amorphous SiO2 with 2.1 OSiMe3 and 2.1 OH per nm², etch step (*O)3Si(OH) + HF(g) + H2O(g) → (*O)2SiF(OH) + *OH + H2O(g) (HF breaking the Si-O back bond, with H2O as the proton's relay), at the Si that starts bonded to O at 1.60, O at 1.61, O at 1.62 and O at 1.65 Å, whose 1.61 Å bond breaks, 1.45 nm² cell / r²SCAN+rVV10 (remark: one patch of a glass that a learned potential made; one site of one small amorphous model) / equilibrium length of the product's new Si-F bond: 1.60 Å / equilibrium length of the product's new O-H bond: 0.96 Å
β-Si3N4(0001) with 6.0 Si-H and 6.0 NH per nm², etch step (*N)2(*NH)SiH + HF(g) + HF(g) → (*N)2(*NH)SiF + HF(g) + H2(g) (HF replacing H, with a second HF as the proton's relay), 1.50 nm² cell / r²SCAN+rVV10 / equilibrium length of the product's new Si-F bond: 1.61 Å